* Rb5AsS4F2 (Amm2, no. 38): r²SCAN+rVV10 volume 30.8 Å³/atom
* C10H18O10Sr (P-1, no. 2): DFT-HSE06 calculated Eg 6.45 eV
* FeB-type YPt (Pnma, no. 62): DFT-r2SCAN occupation n_4d per Y atom 2.0, centroid of the occupied Y 4d PDOS (EF = 0) -2.74 eV, occupation n_5d per Pt atom 9.0, centroid of the occupied Pt 5d PDOS (EF = 0) -3.42 eV
* poitevinite (CuSO4·H2O): r²SCAN+U+rVV10 mean Bader charge on copper atoms 1.36 e, mean Bader charge on hydrogen atoms 0.65 e, mean Bader charge on sulfur atoms 4.09 e, mean Bader charge on oxygen atoms -1.35 e
* CaNiNpO6 (C2/c): r²SCAN+U volume 13.2 Å³/atom
* C7H5N3O2 (P-1, no. 2): r²SCAN+rVV10 shifted to the HSE06 gap energy at which direct absorption first reaches 1 per micrometre 3.52 eV, calculated E_onset − Eg 0.07 eV, energy at which direct absorption first reaches 10 per micrometre 3.69 eV, 589 nm absorption coefficient due to k-conserving transitions 0.00 per μm, η_max of an ideal 0.5 μm thick solar cell (direct transitions only) 1.2 %
* LiSrAcS3 (P21/m, no. 11): r²SCAN + SOC spin splitting ΔEVB 0.00 meV, valence-band spin-splitting constant 0.00 eV Å, spin splitting ΔCB 0.00 meV, conduction-band spin-splitting constant α 0.00 eV Å
* Ba2PtCu3Sb4 (P-4m2, no. 115), Mössbauer hyperfine parameters of 121Sb: DFT-r2SCAN mean IS (vs. InSb) 0.07 mm/s
* ScMgPdZn (F-43m, no. 216): DFT-r2SCAN Mg–Pd nearest-neighbor distance 2.82 Å, Sc–Pd nearest-neighbor distance 2.82 Å, Sc–Zn nearest-neighbor distance 2.82 Å
* PdGa2Sn (P21/m, no. 11): DFT-r2SCAN calculated band gap in the presence of spin-orbit coupling 0.00 eV
* CuCrSnSe4 (Imma, no. 74): r²SCAN shifted to the HSE06 gap long-wavelength refractive index 3.48, ε_inf 12.1, n at 589 nm 3.91, long-wavelength Δn 0.194, birefringence at 589 nm 0.065, energy at which direct absorption first reaches 1 per micrometre 0.68 eV
* Y2Ga (I4/mcm): DFT-r2SCAN real permittivity ε′ at 633 nm -0.76, imaginary part of the dielectric constant at a wavelength of 633 nm 9.7
* SrBiNpO6 (P-31c): DFT-r2SCAN occupation n_6s per Bi atom 1.8, occupied Bi 6s band centre relative to the VBM -7.18 eV, occupation n_6p per Bi atom 1.2, occupied Bi 6p band centre relative to the VBM -3.38 eV, occupation n_6d per Np atom 1.7, occupied Np 6d band centre relative to the VBM -3.24 eV
* Li2SiO3 (Cmc21): DFT-r2SCAN hole effective mass along the c axis 2.2 mₑ, hole effective mass along the a axis 2.7 mₑ, mh* (∥ b) 3.7 mₑ
* Ba3LaAu2Ga6 (P6/mmm): DFT-r2SCAN average Bader volume of Ba 27.9 Å3, average Bader volume of La 26.1 Å3, average Bader volume of Au 32.4 Å3, average Bader volume of Ga 25.8 Å3
* CaIrF6 (C2/m, no. 12): DFT-r2SCAN mass density 4.33 g/cm3
* CsH3As4O12 (P1, no. 1): r²SCAN shifted to the HSE06 gap refractive index at 589 nm in a direction 35° from the a axis 1.67, principal refractive index at 589 nm (axis inclined 18° to c) 1.69, principal refractive index at 589 nm (40° from b) 1.71
* C6H4CuNO2 (Fdd2, no. 43): r²SCAN+rVV10 H–C nearest-neighbor distance 1.08 Å, C–O nearest-neighbor distance 1.24 Å, N–C nearest-neighbor distance 1.35 Å, C–C nearest-neighbor distance 1.38 Å, Cu–O nearest-neighbor distance 1.85 Å
* LaCo4Cu (P-6m2, no. 187): DFT-r2SCAN calculated Eg 0.00 eV
* SrPdSi (P213, no. 198): DFT-r2SCAN bulk modulus B 75 GPa
* Sc6MgAg5 (Immm, no. 71): DFT-r2SCAN free-carrier plasma energy without interband screening 3.80 eV, smallest eigenvalue of the unscreened plasma frequency tensor 3.67 eV, first (lowest) plasmon energy 11.00 eV, plasmonic FOM (−Re ε/Im ε) at 633 nm 0.17, solar absorptance αs (opaque) 43 %, visible light transmission (VLT) through a 10 nm film 43 %
* Zr6Ru5Al7 (P63/mcm, no. 193): DFT-r2SCAN real permittivity ε′ at 633 nm -0.47, imaginary part of the dielectric constant at a wavelength of 633 nm 24
* Sr6Ag2Al (Fmmm, no. 69): DFT-r2SCAN elastic stiffness constant C44 11.8 GPa, elastic stiffness constant C55 19.1 GPa, elastic stiffness constant C66 11.8 GPa
* La2SbTe (Pmmn, no. 59): r²SCAN+rVV10 occupation n_5d per La atom 2.1, occupation n_4f per La atom 0.2, centroid of the occupied La 4f PDOS (EF = 0) -2.03 eV, occupation n_5s per Sb atom 1.5, centroid of the occupied Sb 5s PDOS (EF = 0) -9.27 eV, occupation n_5p per Sb atom 3.7